DFT results

monoclinic Ni₃Se₄O₁₀Cl₂ (C2/m) by r²SCAN+U → compression modulus 49 GPa
Ti2Pd2Sn (Cmcm) by r2SCAN meta-GGA → resistivity–mean free path product along the worst axis 31.1 ×10⁻¹⁶ Ω m², spin polarization of the current -13 %
monoclinic ZnCuRh₆ (C2/m) by r2SCAN meta-GGA → CIE 1976 lightness 90, CIELAB a* (+ red, − green) -1, b* 3, chroma C* 3
Sr3Au3Zn8 (C2/m) by r2SCAN meta-GGA → mean Bader charge on strontium atoms 1.37 e, mean Bader charge on gold atoms -1.17 e, mean Bader charge on zinc atoms -0.08 e